First-principles data

crystal	symmetry	system	method	remark	distance from the In atom to its nearest neighbour, O (charge +2) [Å]	displacement of the In atom from the lattice site (charge +2) [Å]	distance from the In atom to its nearest neighbour, O (charge +1) [Å]	displacement of the In atom from the lattice site (charge +1) [Å]
rhombohedral lanthanum aluminium oxide	R-3c	In incorporated on the La sublattice	r2SCAN meta-GGA	this charge state isn't settled	2.22	0.48	2.25	0.24